| compound | symmetry | case | method | V/N [Å^3/atom] |
|---|---|---|---|---|
| Sr2BiBr | R-3m | - | hybrid DFT (HSE06) | 38.3 |
| AgAuIn4 | P-6m2 | 1 + 1 superlattice | DFT (r2SCAN) | 22.9 |